DFT results

We ran optB88-vdW//r2SCAN+rVV10 on the reaction O-H* + RuCpEt(CO)2 → O-Ru(C5H5)(CO)2* + C2H6 (RuCpEt(CO)2 = dicarbonyl(cyclopentadienyl)(ethyl)ruthenium) on methyl-functionalized amorphous SiO₂ (model of SiOCH) with 2.8 Si-CH₃/nm² and 1.4 OH/nm² (supercell area of 1.45 nm²) (remark: r2SCAN+rVV10 missed its lab check on barriers; a lower path may exist; one patch of a glass that a learned potential made; the slab may have a lower form) and found that its activation energy from the adsorbed state is 1.56 eV and its ETS relative to the separated reactants is 0.57 eV.